With r2SCAN meta-GGA, we obtain for Ca3 P1 Sb1 in #221 a G of 31 GPa and a Young's modulus of elasticity of 74 GPa.